When WP2 (C2/m) (-1.5% biaxial strain in the (100) plane) is calculated with r2SCAN, the lowest zone-centre optic mode frequency (negative when imaginary) is 141.4 cm⁻¹.
When In2O3 (P6_3/mmc, No. 194) (2 GPa) is calculated with r2SCAN, the lowest zone-centre optic mode frequency (negative when imaginary) is 68.91 cm⁻¹.
When L12 Pt3Sn (Pm-3m) (-0.5% biaxial strain in the (111) plane) is calculated with HSE06, the lowest zone-centre optic mode frequency (negative when imaginary) is 93.30 cm⁻¹.
We ran WC on ScAl2N3 (I-4m2, No. 119) and found that its lowest zone-centre optic mode frequency (negative when imaginary) is 205.8 cm⁻¹.
We ran HSE06 on MoNi2Ga (P4/mmm, No. 123) and found that its lowest zone-centre optic mode frequency (negative when imaginary) is 139.5 cm⁻¹.
We ran PET-OMat-S (machine-learned potential) on RbF2 (I4/mmm, No. 139) (same cell size and shape as CsF2) (remark: doubtful: it relaxed to a cell whose proportions differ from the given one's by over 8%) and found that its lowest zone-centre optic mode frequency (negative when imaginary) is -42.51 cm⁻¹.
When SnB2TiS6 (R-3, No. 148) (ε_biax = +0.5% in the (0001) plane) is calculated with PBEsol, the lowest zone-centre optic mode frequency (negative when imaginary) is 48.44 cm⁻¹.
We ran r²SCAN+D3(BJ) on TaPt2SSe5 (P3m1, No. 156) (1 GPa) and found that its lowest zone-centre optic mode frequency (negative when imaginary) is 23.76 cm⁻¹.
We ran PBEsol on IrSi (P4/nmm, No. 129) and found that its lowest zone-centre optic mode frequency (negative when imaginary) is 87.78 cm⁻¹.
When InAl3P2As2 (P-4m2) (-1% uniaxial strain along [110]) is calculated with r2SCAN, the lowest zone-centre optic mode frequency (negative when imaginary) is 63.72 cm⁻¹, the average lattice thermal conductivity at 300 K is 21.53 W m-1 K-1, the phonon thermal conductivity perpendicular to the c-axis at 300 K is 25.81 W m-1 K-1, the lattice thermal conductivity parallel to c (300 K) is 12.96 W m-1 K-1 and the average lattice thermal conductivity of the isotopically pure crystal at 300 K is 21.55 W m-1 K-1.
We ran r2SCAN on RbLaS2 (R3m) and found that its lowest zone-centre optic mode frequency (negative when imaginary) is 61.13 cm⁻¹, its average lattice thermal conductivity at 300 K is 2.902 W m-1 K-1, its phonon thermal conductivity perpendicular to the c-axis at 300 K is 3.599 W m-1 K-1, its lattice thermal conductivity parallel to c (300 K) is 1.508 W m-1 K-1 and its average lattice thermal conductivity of the isotopically pure crystal at 300 K is 2.918 W m-1 K-1.
When YAu (Cmcm, No. 63) is calculated with PET-OMat-S (machine-learned potential), the lowest zone-centre optic mode frequency (negative when imaginary) is 64.51 cm⁻¹.
We ran PBEsol on ZrTiC2 (Pmmn, No. 59) and found that its lowest zone-centre optic mode frequency (negative when imaginary) is 202.9 cm⁻¹, its electron-phonon coupling constant λ is 0.203 and its electron mean free path at 300 K is 17.47 nm.
When CrPd3 (Pm-3m, No. 221) (same cell size and shape as CrRh3) is calculated with r2SCAN, the lowest zone-centre optic mode frequency (negative when imaginary) is 165.7 cm⁻¹.
When Nb2CuCS2 (P3m1, No. 156) (ε_biax = -0.5% in the (11-20) plane) is calculated with r2SCAN, the lowest zone-centre optic mode frequency (negative when imaginary) is 95.38 cm⁻¹.
When L12 Ni3Sn (Pm-3m) (-1.5% biaxial strain in the (001) plane) is calculated with HSE06, the lowest zone-centre optic mode frequency (negative when imaginary) is 140.6 cm⁻¹.
We ran PBEsol on Sr2GeSe3 (P-3m1, No. 164) and found that its lowest zone-centre optic mode frequency (negative when imaginary) is 30.89 cm⁻¹, its orientationally averaged electronic relative permittivity ε_r,∞ is 8.395 and its static refractive index n(0) averaged over directions is 2.897.
When CdZn3Se3Te (P3m1, No. 156) is calculated with PET-MAD-S 1.6 (machine-learned potential), the lowest zone-centre optic mode frequency (negative when imaginary) is 33.93 cm⁻¹, the average lattice thermal conductivity at 300 K is 7.347 W m-1 K-1, the phonon thermal conductivity perpendicular to the c-axis at 300 K is 8.057 W m-1 K-1, the lattice thermal conductivity parallel to c (300 K) is 5.927 W m-1 K-1 and the average lattice thermal conductivity of the isotopically pure crystal at 300 K is 7.606 W m-1 K-1.
When MgRuPdIn (F-43m, No. 216) is calculated with HSE06, the lowest zone-centre optic mode frequency (negative when imaginary) is 163.9 cm⁻¹.
When In3AlP2As2 (P3m1, No. 156) (uniaxial strain ε = -3% along [1-100]) is calculated with r2SCAN, the lowest zone-centre optic mode frequency (negative when imaginary) is 37.69 cm⁻¹.
When AuInO2 (R-3m) is calculated with BEEF-vdW, the lowest zone-centre optic mode frequency (negative when imaginary) is 89.75 cm⁻¹.
We ran PBEsol on LaYV2O8 (I-4m2, No. 119) (6 GPa) and found that its lowest zone-centre optic mode frequency (negative when imaginary) is -38.49 cm⁻¹, its orientationally averaged electronic relative permittivity ε_r,∞ is 4.391, its static refractive index n(0) averaged over directions is 2.095 and its birefringence (n_e − n_o) is 0.204.
We ran optB88-vdW on Pb2CdS3 (Immm, No. 71) (ε_biax = +4.5% in the (001) plane) and found that its lowest zone-centre optic mode frequency (negative when imaginary) is -86.62 cm⁻¹.
We ran PBEsol on Ba2GeO4 (I4/mmm, No. 139) (same cell size and shape as Ba2SnO4) and found that its lowest zone-centre optic mode frequency (negative when imaginary) is -175.4 cm⁻¹, its orientationally averaged electronic relative permittivity ε_r,∞ is 4.542, its static refractive index n(0) averaged over directions is 2.131 and its birefringence (n_e − n_o) is -0.086. As measured, unstrained Ba2GeO4 (orthorhombic, Pnma) has a refractive index of 1.87 (at 589 nm, greatest principal value).
We ran PBEsol on Zn3Pb2SiP6 (C2, No. 5) and found that its lowest zone-centre optic mode frequency (negative when imaginary) is 54.72 cm⁻¹.
When IrOI2 (Immm, No. 71) is calculated with HSE06+D3(BJ), the lowest zone-centre optic mode frequency (negative when imaginary) is 62.58 cm⁻¹.
We ran PET-OMAD-S (machine-learned potential) on SnSiGe2 (Pm) (+1% uniaxial strain along [010]) and found that its lowest zone-centre optic mode frequency (negative when imaginary) is 34.89 cm⁻¹.
When Zn4SSeTe2 (R3m, No. 160) is calculated with Stillinger-Weber (force field), the lowest zone-centre optic mode frequency (negative when imaginary) is 48.79 cm⁻¹.
We ran HSE06 on VRu2Zn (P4/mmm) (-1.5% uniaxial strain along [110]) and found that its lowest zone-centre optic mode frequency (negative when imaginary) is 83.46 cm⁻¹.
We ran optB88-vdW on Ti2S (P6_3/mmc, No. 194) and found that its lowest zone-centre optic mode frequency (negative when imaginary) is 118.8 cm⁻¹.
When Ba2IrZnO6 (Fm-3m, No. 225) (ε_biax = +1% in the (001) plane) is calculated with PBEsol (remark: not the ground state), the lowest zone-centre optic mode frequency (negative when imaginary) is 89.55 cm⁻¹.
When Zr3Si5 (P-62m, No. 189) is calculated with PBEsol, the lowest zone-centre optic mode frequency (negative when imaginary) is 109.5 cm⁻¹, the phonon-limited basal-plane resistivity at 300 K is 48.84 uOhm cm, the c-axis resistivity due to electron-phonon scattering at 300 K is 52.31 uOhm cm, the electron-phonon coupling constant λ is 1.020 and the electron mean free path at 300 K is 2.630 nm.